DFT results

Sr2AuGa (space group P21/m)
functional: DFT-r2SCAN
permittivity at 633 nm (ε1): -4.3
permittivity at 633 nm (ε2): 8.5